Formula & Case & Functional & Remark & Result \\
\hline
(101) surface of α-cristobalite SiO2 with a single-silanol density of 4.9 nm⁻² & N atom (in Br2H2HfN; bonded to 2 H and Hf; accepting an H bond from O) of the adsorbed product of the step O-HfBr3* + NH3 → O-HfBr2(NH2)* + HBr (earlier: HfBr4 binds at O-H and loses Br as HBr), at a coverage of 0.61/nm² & r²SCAN+rVV10 & the product may have lower forms & bond length N-H 1.01 Å; bond length N-Hf 2.05 Å; hydrogen-bond length from H to its acceptor (accepted from O) 1.83 Å; height above the adsorbate-free surface's top heavy atom 1.4 Å \\
amorphous InGaZnO4 with a low mass density of 5.53 g cm⁻³ & O atom (bonded to 3 Ga; 2.76 Å from the defect) at an O vacancy (charge 0; the missing O was bonded to 1 In and 2 Ga; nearest metals Ga at 1.6 Å, In at 1.7 Å, Ga at 2.5 Å, Zn at 3.0 Å and Ga at 3.5 Å) & HSE06 on r²SCAN geometries & such values missed their lab check; a learned potential made the glass & quadrupole coupling C_Q of ¹⁷O 5.24 MHz \\
a-HfO2 with a surface OH coverage of 6.7 per nm² & tetrakis(dimethylamido)hafnium adsorbed on a full inhibitor layer of butylamine (bound by BuNH2 + OH* → C4H10N* + H2O; 4.2 per nm²), less one molecule per cell,, supercell area 1.19 nm², p_gas = 10 Pa & transition-state theory on optB88-vdW//r²SCAN+rVV10 & not checked against measurements; one patch of a glass that a learned potential made; the adsorbed precursor has a lower state, perhaps behind a barrier; with estimated vibrations & log10 of the equilibrium fractional coverage by the intact molecule, ignoring reactions (250 °C) -5.2 \\
adsorbate-free Ru(0001) & reaction Cl* + SiH3* → SiH3Cl (ligand's removal by a reducing agent's fragment; following SiH3Cl → SiH3* + Cl*; the grafted Si is bonded to three Ru of the surface), 1.01 nm² simulation cell & transition-state theory on RPBE//r²SCAN+rVV10 & not checked against measurements; other bonds change too; the products lie above the transition state & log10 of the rate constant of crossing the barrier in s⁻¹ (from the start of the path, 100 °C) 3.7; log10 of the rate constant of crossing the barrier in s⁻¹ (from the start of the path, 200 °C) 5.7; log10 of the rate constant of crossing the barrier in s⁻¹ (from the start of the path, 300 °C) 7.0; log10 of the rate constant of crossing the barrier in s⁻¹ (from the start of the path, 400 °C) 8.0 \\